Q: What does MS2 give for CaCs2I4 (I4/mmm, tetragonal)?
A: The electron effective mass is 0.61 m0.

Task: estimate the SevenNet-l3i5 (machine-learned potential) result for Mg3HgS2Te2 (P3m1, trigonal).
Answer: E_form -0.85 eV per atom

Task: estimate the LDA result for CsRbLi2HfSe4 (P2) (remark: doubtful: it includes the strain energy of another functional's geometry).
Answer: energy of mixing ΔE_mix (reference states: Cs2Li2HfSe4 and Rb2Li2HfSe4, both in space group C222) -1.634 meV/atom

Task: estimate the HSE06 result for Hf2SrBaO6 (R3, rhombohedral) (under +1.5% shear between [0001] and [11-20]).
Answer: calculated bandgap 6.09 eV